First-principles data

## HfSnS2Se2 (Imm2)
PBEsol results
calculated energy gap: 0.00 eV

## Ti4MoNi (P4/mmm)
HSE03 results
calculated energy gap: 0.00 eV

## Cs6Au4BrCl (I4/mmm)
WC results
calculated energy gap: 1.65 eV

## zinc-blende cobalt mononitride, under 12 GPa
HISS results
calculated energy gap: 0.00 eV